DFT results

Crystal  Space group  Case  Method  Remark  Result  expt.
Hf2NbC3  I4/mmm  -  PET-OMAD-S (machine-learned potential)  without LO-TO splitting  highest-frequency Γ mode without LO–TO splitting 655 cm^-1  -
monoclinic Li$_{2}$Ba$_{2}$ThS$_{5}$(010) surface  C2/m  8.4 Å film  HSE  -  theoretical energy band gap 3.14 eV  -
tetragonal Ti$_{3}$Nb$_{2}$Ru$_{5}$(110) surface  P4/mmm  8.7 Å film  HSE  doubtful: it includes the strain energy of another functional's geometry  surface energy γ 2.57 J m⁻²  -
orthorhombic Mg$_{2}$In$_{5}$Bi(100) surface  Pbam  16.9 Å film  GGA-PBEsol  doubtful: the cells may differ in a second way, such as a distortion that only some of them made, so their differences needn't come from the stated change  WF 4.01 eV  -
rhombohedral ordered Ga$_{0.8}$Al$_{0.2}$As$_{0.2}$Sb$_{0.8}$  R3m  $\mathrm{Pb_{Al}}$, 1 in 4  SevenNet-l3i5 (machine-learned potential)  -  ΔE$_{sub}$ 0.75 eV  -
cubic MgRuNiGa(110) surface  F$\bar{4}$3m  10.5 Å film  HISS  -  WF 4.27 eV  -
triclinic AlGaTe$_{5}$  P1  -  LDA  doubtful: it includes the strain energy of another functional's geometry  mixing energy relative to Al$_{2}$Te$_{5}$ and Ga$_{2}$Te$_{5}$ in the C2/m structure 2.403 meV/atom  -
tetragonal YCuOSe  P4/nmm  $\mathrm{Li_{Cu}}$, 1 in 8  GW (G0W0@PBEsol)  -  theoretical widest band gap in the vicinity of the Fermi level 2.217 eV; theoretical energy of the lowest unoccupied state relative to the highest occupied state 2.217 eV  undoped YCuOSe (P4/nmm): optical gap = 2.58 eV (polycrystal, bulk sample)
monoclinic Na$_{2}$Li$_{2}$ZrO$_{4}$  C2/m  -  HSE  -  average distance between O and its 3 nearest neighbours 2.022 Å  -
orthorhombic GeS$_{2}$(100) surface  Fdd2  9.2 Å film  r²SCAN  -  surface energy γ 0.46 J m⁻²  -
hexagonal La$_{2}$GaAl$_{2}$Ge(11$\bar{2}$0) surface  P$\bar{6}$m2  4.3 Å film  HSE  doubtful: it includes the strain energy of another functional's geometry  surface energy γ 1.23 J m⁻²  -
ZrBr2I2  C2/c  -  r²SCAN+D3(BJ)  -  formation energy from the elements -1.59 eV/atom  -